Computed values

| Crystal | Method | Remark | Thermodynamic energy threshold E$_{thr}$ at 0 K [eV] |
|---|---|---|---|
| gas-phase dissociative electron attachment e⁻ + W(SiMe3)F5 → W(SiMe3)F4⁻ + F | PBE0-D3(BJ)//ωB97X-D3(BJ) | not checked against measurements | 2.07 |
| gas-phase dissociative electron attachment e⁻ + TeMe(NHMe) → Te(NHMe)⁻ + CH3 | PBE0-D3(BJ)//ωB97X-D3(BJ) | not checked against measurements | 0.59 |